Calculated properties

* removal of a neutral CF3 fragment from In(CF3)3⁺ in vacuum to leave In(CF3)2⁺: ωB97M-V//ωB97X-D3(BJ) (remark: not checked against measurements) dissociation energy at 0 K 0.40 eV
* Ir/Cu(110) (single adatom, 3% biaxial compression): transition-state theory on r2SCAN+rVV10 (remark: not checked against measurements; the adatom is metastable, as it's lower once it enters or rearranges the surface; the adatom is partly embedded, or the surface buckles under it; the prefactor is assumed, and may be tenfold off) hopping rate per path in the easiest direction at 25 °C 5.3e+06 s⁻¹, hopping rate per path in the easiest direction at 100 °C 8.4e+07 s⁻¹, hopping rate per path in the easiest direction at 250 °C 2e+09 s⁻¹, hopping rate per path in the easiest direction at 400 °C 1.1e+10 s⁻¹
* bare Mo(110), one impact of a neutral 5 eV Cl atom, incident along the normal, aimed at a point 0.1 Å from the highest Mo atom, on a line that passes 0.10 Å from Mo at the top and 1.47 Å from Mo 2.1 Å below the top, slab at 0 K, depths below the host's highest atom, negative above it: r2SCAN molecular dynamics (remark: one trajectory, not a mean) slab kinetic energy at 69.9 fs 1.91 eV, slab kinetic energy at 89.8 fs 1.79 eV, slab kinetic energy at 133.4 fs 1.81 eV
* hydroxylated anatase TiO2 (001) surface, 4.7 terminal OH nm⁻², etch step HF(g) → F (on 1 Ti) + H (on 1 O) (HF splitting its H-F bond, starting over Ti and O), simulation cell with a 1.28 nm² cross-section parallel to the surface: r2SCAN+rVV10 (remark: not checked against measurements) adsorption energy E_ads prior to reaction, with negative values for exothermic adsorption -0.37 eV, energy of reaction, separated reactants to product -0.61 eV
* organosilicate glass (SiCOH) with CH3/Si = 1 (Si22C22O33H66 model), reaction Si-CH3 + H2 → Si-H + CH4 of one molecule with one Si-CH3 bond, one bond chosen as representative, 1.85 Å long, coordination 3 O + 1 C at the attacked Si and 3 H + 1 Si at the leaving C, angles to the bond at that C 110°, 111°, 112°: PBE0-D3(BJ) on r2SCAN+rVV10 geometries (remark: the glass is a bond-switching model) computed HOMO–LUMO gap at Γ of the initial molecule-free cell 7.66 eV, computed supercell band gap at Γ with the unreacted molecule nearby 7.73 eV, computed HOMO–LUMO gap of the transition-state cell at Γ 6.62 eV, computed Γ-point band gap of the product supercell 7.67 eV
* InGaZnO4 (space group P2/m), Mn on Ga's site, Ga and Zn ordered in rows, charge +2, spin 1, about Cs symmetry, nucleus: O with 1 Mn at 1.67 Å and 2 Zn at 2.12 Å, 1.67 Å from the atom with the most spin: DD-PBE0 on HSE06 geometries isotropic ¹⁷O hyperfine constant A_iso -4.10 MHz, electron–nuclear dipolar coupling constant T for ¹⁷O (A∥ = A_iso + 2T) -13.2 MHz, nuclear quadrupole coupling constant of ¹⁷O 7.31 MHz, integrated spin magnetization in the atom's Voronoi volume -0.018 electrons
* gaseous RuOBr2, name: dibromooxoruthenium: r2SCAN-D4//ωB97X-D3(BJ) (remark: a ground state's spin is unsure) relative electronic energy of the triplet (singlet = 0) -0.03 eV
* aniline adsorbed on dried amorphous SiO2, with strained, exposed Si and 1.4 free OH per nm², coverage 0.69 per nm², intact: r2SCAN+rVV10 (remark: one small patch, and a learned potential made the glass; the surface is metastable, as it has a lower form) Q_Bader(adsorbate), net 0.08 e, VL shift upon adsorption -0.93 eV